First-principles data

| Compound | Space group | Theory | Remark | Result |
|---|---|---|---|---|
| Cu5Ti | F-43m, #216 | r2SCAN meta-GGA | - | Poisson's ratio (Voigt–Reuss–Hill average) 0.311; v_L (polycrystal) 5.547 km/s; transverse elastic wave velocity in the polycrystal 2.905 km/s; θ_D^el 417.0 K |
| AgCo4Se8 | F-43m, #216 | DFT (PBEsol) | - | Poisson's ratio (Voigt–Reuss–Hill average) 0.397; v_L (polycrystal) 3.647 km/s; transverse elastic wave velocity in the polycrystal 1.508 km/s; θ_D^el 190.3 K |
| HfSc3Mg2 | P4/mmm, #123 | HSE06 hybrid DFT | doubtful | Poisson's ratio (Voigt–Reuss–Hill average) 0.227 |
| Al6NiCuTi4 | P-3m1, #164 | DFT (PBEsol) | - | Poisson's ratio (Voigt–Reuss–Hill average) 0.207; v_L (polycrystal) 7.575 km/s; transverse elastic wave velocity in the polycrystal 4.603 km/s; θ_D^el 617.9 K |